| Formula | Symmetry | Case | Theory | Remark | Highest zone-center phonon [cm⁻¹] |
|---|---|---|---|---|---|
| In1 Rh2 Zn1 | Fm-3m | on the lattice of FeRh2In | GGA-PBEsol | without LO-TO splitting | 213 |